r²SCAN run on CaRuIrSi2 [I-4m2], (100) surface, 8.2 Å film finished: DOS near EF (about ±0.2 eV) = 0.517 states/eV per atom